Computed values

Formula & Symmetry & Case & Method & Remark & Result \\
\hline
TaMo$_{15}$Ga$_{8}$C$_{8}$ & P3m1 & - & r2SCAN+SOC & - & average DOS within approximately ±0.4 eV of the Fermi level 0.550 states/eV per atom \\
Sr$_{2}$LuNbO$_{6}$ & P2$_{1}$/c & - & DFT-r2SCAN & - & formation energy from the elements -3.41 eV per atom \\
Zr$_{4}$CoNi(100) surface & I422 & 9.5 Å film & DFT-PBEsol & - & work function Φ 2.97 eV \\
SrCuAs & - & (11-20) thin film, about 8 Å thick (on the ordered crystal's own axes), with P for the outermost As & HISS & - & EA 2.36 eV \\
Ba$_{2}$Rh & P-3m1 & Vac$_{\mathrm{Ba}}$ (q = 0) defect (site 1 of 3), 36-atom cell, Ba-rich & DFT-PBEsol & - & E$_{form}$ 2.80 eV \\
ThMn12-type Be$_{12}$Ti & - & Sc$_{\mathrm{Ti}}$ defect, 1 in 4 & DFT-r2SCAN & - & unit-cell edge length a 7.370 Å; cell parameter along the c axis 4.155 Å; mean dopant-site bond length (CN = 20) 2.716 Å; change in cell volume per atom 1.339 % \\
GaAl$_{4}$PSb$_{4}$ & Imm2 & - & DFT-HSE06 & - & unit-cell edge length a 4.264 Å; lattice constant b 21.33 Å; cell parameter along the c axis 6.007 Å; mass density 4.228 g/cc; average distance from each atom to its closest neighbor 2.552 Å; minimum interatomic distance 2.384 Å \\
K$_{2}$AgNiBr$_{6}$(10-10) surface & R-3 & 6.3 Å film & DFT-PBEsol & - & net spin moment 0.22 μB per atom \\
CaCu$_{2}$SiS$_{4}$ & I-42m & Co$_{\mathrm{Cu}}$ defect, 1 in 8 & DFT-PBEsol & - & net spin magnetization integrated over the cell 2 μ_B; max. atomic spin moment m$_{s}$ 1.543 μ_B \\
Cs$_{2}$MoOCl$_{5}$(100) surface & I4mm & 14.3 Å film & DFT-HSE06 & - & EA 4.14 eV \\
Sc$_{3}$TaNb$_{2}$C$_{6}$(010) surface & C2/m & 14.3 Å film & r2SCAN+SOC & - & work function Φ 3.69 eV \\
L10 AuCu & P4/mmm & Pt$_{\mathrm{Au}}$ defect, 1 in 16 & DFT-r2SCAN & - & unit-cell edge length a 2.853 Å; cell parameter along the c axis 3.551 Å; mean dopant-site bond length (CN = 12) 2.718 Å; change in cell volume per atom -0.469 % \\
HgAlSCl & P3m1 & - & GW (G0W0@r2SCAN) & - & theoretical smallest valence-to-conduction band gap at the same k-point 3.713 eV \\
scheelite-type CaMoO4 & I41/a & P substituting for O, 1 in 16 & DFT-PBEsol & - & energy of substitution 6.38 eV \\
ScCoGa$_{3}$ & Pm-3m & Vac$_{\mathrm{Co}}$ (q = 0) defect, 30-atom cell & DFT-PBEsol & - & average DOS within approximately ±0.4 eV of the Fermi level 0.469 states/eV per atom \\
Pd$_{15}$CuIn$_{4}$ & P4/mmm & Vac$_{\mathrm{Pd}}$ (q = 0) defect (site 3 of 6), 40-atom cell & DFT-r2SCAN & - & avg. 1NN radial relaxation around the defect (+ outward, − inward) -0.034 Å; max. displacement of host atoms 0.061 Å \\
Ba8Mg & I4/mmm & (101) surface, 9.0 Å film & DFT-PBEsol & - & work function Φ 2.37 eV \\
Li$_{8}$N$_{2}$Te & I4$_{1}$md & P$_{\mathrm{N}}$ defect, 1 in 8 & optB88-vdW & doubtful: it includes the strain energy of another functional's geometry & energy of substitution -0.09 eV \\
GaAl$_{3}$BAs$_{5}$(100) surface & Imm2 & 3.9 Å film & DFT-HSE06 & doubtful: it includes the strain energy of another functional's geometry & surface energy γ 0.60 J/m2 \\
Sc$_{3}$Sb$_{2}$S & P-3m1 & - & HISS & - & average DOS within approximately ±0.2 eV of the Fermi level 0.250 states/eV per atom \\
BiSeBr & - & Vac$_{\mathrm{Se}}$ (q = 0) defect in a sheet, 36-atom cell & DFT-r2SCAN & doubtful & EA 4.84 eV \\
Ti$_{3}$CuAl$_{2}$(001) surface & P2/m & 13.7 Å film & rev-vdW-DF2 & - & average DOS within approximately ±0.2 eV of the Fermi level 1.159 states/eV per atom \\
LaPd2F8 & C2/m & Ag substituting for Pd, 1 in 6 & DFT-HSE06 & - & energy of substitution 1.41 eV \\
Pt$_{2}$Ni$_{5}$Ga$_{2}$(110) surface & C2/m & 13.5 Å film & BEEF-vdW & doubtful: it includes the strain energy of another functional's geometry & surface energy γ 1.87 J/m2 \\
ZrNi4P2 & P42/mnm & (001) surface, 8.9 Å film & r2SCAN+rVV10 & - & work function Φ 4.54 eV \\
BaSrRu2Ir2O12 & C2 & - & MACE-MPA-0 (machine-learned potential) & - & formation energy from the elements -1.52 eV per atom \\
GaAl$_{5}$Sb$_{6}$ & R3 & H$_{\mathrm{i}}$ (q = 0) defect, 48-atom cell, from the pure elements & r2SCAN+D3(BJ)+SOC & doubtful: it includes the strain energy of another functional's geometry & E$_{form}$ 1.36 eV \\
Ca$_{2}$Pd$_{4}$ZnSb$_{3}$ & P-4m2 & Vac$_{\mathrm{Pd}}$ (q = 0) defect (site 1 of 3), 30-atom cell, from the pure elements & SCAN+rVV10 & doubtful: it includes the strain energy of another functional's geometry & E$_{form}$ 1.29 eV \\
Sc$_{2}$Zn$_{2}$Sn & - & (100) thin film, about 10 Å thick (on the ordered crystal's own axes), with Y for the outermost Sc & DFT-HSE06 & - & theoretical bandgap 0.00 eV \\
Cu$_{4}$Ni$_{2}$InSn & Imma & - & DFT-PBEsol & - & average DOS within approximately ±0.4 eV of the Fermi level 0.437 states/eV per atom; highest zone-center phonon frequency of the computed cell 238.9 1/cm \\
Ti3SnC & P4/mbm & (100) surface, 11.8 Å film & DFT-HSE06 & doubtful: it includes the strain energy of another functional's geometry & surface energy γ 2.08 J/m2 \\
ordered Sn$_{0.5}$Si$_{2.5}$N$_{4}$ & Pm & - & CAM-B3LYP & - & theoretical bandgap 7.87 eV \\